[RPBE] Co diffusion along the (21-31) twin boundary in hcp Ru (remark: the same calculation in r2SCAN missed its lab check): solute segregation energy from the preferred site in bulk ruthenium (negative for binding) = -0.42 eV